| formula | space group | system | theory | remark | γ_surf [J m-2] |
|---|---|---|---|---|---|
| CoO2 | Pnnm | (210) surface | r2SCAN | - | 1.53 |
| chalcopyrite ZnGeSb₂ | - | (116)-oriented surface | r²SCAN+rVV10 | - | 0.70 |
| Zr6ReOs2 | I4/mcm | (103) surface | r2SCAN | - | 2.00 |
| Sc₃Os₂IrGe₂B | Amm2, orthorhombic | (102)-oriented surface | r2SCAN | - | 2.07 |
| Al₉Sb₇Te₃ | Imm2, orthorhombic | (001)-oriented surface | r²SCAN+rVV10 | - | 0.41 |
| SrPt2Si | R-3m | (0001) surface | r2SCAN | - | 1.10 |
| RuIr₄Te₆Se₄ | C2/m, monoclinic | (201)-oriented surface | r²SCAN+rVV10 | may be polar | 0.88 |
| Na₂MgSiS₄ | Pc, monoclinic | (010)-oriented surface | r²SCAN+rVV10 | - | 0.41 |
| Ba₄SrGe₂N₆ | Cc, monoclinic | (11-1)-oriented surface | r2SCAN | - | 0.67 |
| KCu₂SiS₂F₃ | P-4, tetragonal | (100)-oriented surface | r2SCAN | - | 0.63 |
| NdBN₂ | P2₁, monoclinic | (10-1)-oriented surface | r²SCAN+rVV10 | - | 1.64 |
| orthorhombic LaScO₃ | Pnma, orthorhombic | (121)-oriented surface | r2SCAN | - | 1.25 |
| Gd₂W₂O₉ | P2₁/c, monoclinic | (011)-oriented surface | r2SCAN | - | 0.95 |
| TbFe6Ge4 | R-3m | (0001) surface | r2SCAN | - | 1.40 |
| CaTa3ON5 | Iba2 | (111) surface | r2SCAN | - | 1.27 |
| Co₂Si | Pnma, orthorhombic | (001)-oriented surface | r2SCAN | - | 2.21 |
| SrLa₂Si₂S₂ | R-3m, rhombohedral | (10-14)-oriented surface | r2SCAN | - | 0.67 |
| Si₅As₂ | C2/m, monoclinic | (20-1)-oriented surface | r2SCAN | - | 0.74 |
| CoSc₂RhTe₂ | P-4m2, tetragonal | (113)-oriented surface, no spin | r2SCAN | - | 1.25 |
| ScGaRh₂O₆ | R3, rhombohedral | (0001)-oriented surface | r2SCAN | - | 1.13 |
| Hf2Zr2Os2PdPtSb4 | Pmm2 | (102) surface | r2SCAN | may be polar | 1.68 |
| Mg₂SiTe₄ | I-4, tetragonal | (001)-oriented surface | r2SCAN | may be polar | 0.56 |
| ScRh₂In | P4/mmm, tetragonal | (101)-oriented surface | r2SCAN | - | 1.83 |
| Na₂BiSbSe₄ | P2₁/m, monoclinic | (011)-oriented surface | r2SCAN | - | 0.30 |